When a Si atom (bonded to 2 O at 1.64 to 1.68 Å, 1 N at 1.76 Å and 1 C at 1.92 Å; 1.8 Å from the defect's centre; 2.2 Å into the amorphous SiO2 from the interface at the Si face (0001) of 4H-SiC) at an O vacancy (charge +2; 2.0 Å into the amorphous SiO2 from the interface at the Si face (0001) of 4H-SiC) in a stack of nitrided SiO2 on the polar faces of 4H-SiC is calculated with PBEsol ΔSCF on HSE06 geometries (remark: atoms' shifts narrowly missed their lab check; one small model of the interface; atoms move off their sites; the frozen core made Si's shifts 12% too large in test molecules), the E_B(Si 2p, with defect) − E_B(Si 2p, same atom without defect) is -0.11 eV, the Si 2p ΔBE, initial-state part (with defect minus without, same atom) is 0.34 eV and the final-state (screening) contribution to the Si 2p binding energy shift relative to the same atom in the defect-free structure is -0.45 eV.
We ran PBE0-D3(BJ)//ωB97X-D3(BJ) on the reaction WF4(NH2)(g) + e⁻ → WF4⁻(g) + NH2(g) (remark: not checked against measurements) and found that its thermochemical threshold at 0 K is 1.72 eV.